Formula & Symmetry & Case & Theory & Remark & Result \\
\hline
mercury zinc sulfide HgZn₄S₅ & R3m, #160 & - & PET-OMat-S (machine-learned potential) & - & lowest zone-center optical phonon frequency (negative if imaginary) 31.11 cm^-1 \\
magnesium beryllium sulfide MgBeS₄ & P2₁/c, #14 & - & DFT-PBE & - & ρ 2.699 g/cm^3; mean distance to the closest neighbouring atom 2.208 Å; lattice constant a 5.806 Å; b-axis lattice constant 5.848 Å; lattice constant c 5.856 Å; β (conventional cell) 90.27 degrees \\
CoZnOTe & R3m & +1% biaxial strain in the (0001) plane, other dimensions held & SevenNet-l3i5 (machine-learned potential) & - & E(ε) − E(0) 2.026 meV/atom; average in-plane stress (tensile positive) 1.945 GPa \\
Fe₄SbP & P4mm, #99 & - & PW91 & - & total magnetic moment per atom 0.00 μB/atom \\
palladium telluride PdTe₂ & P6₃/mmc, #194 & - & vdW-DF-cx & doubtful: it includes the strain energy of another functional's geometry & E − E_pyrite 156.5 meV/atom \\
indium gallium arsenide InGa₂As₃ & P3m1, #156 & -0.8% biaxial strain in the (10-10) plane & GFN1-xTB (tight binding) & - & atomic volume 24.3 Å3/atom \\
V₂CO & P6̄m2, #187 & - & SevenNet-0 (machine-learned potential) & - & elastic stiffness constant C44 6.27 GPa; Poisson's ratio νH in the Hill approximation 0.404 \\
In₃TlPAs₃ & Amm2, #38 & - & GFN1-xTB (tight binding) & - & incompressibility 52 GPa \\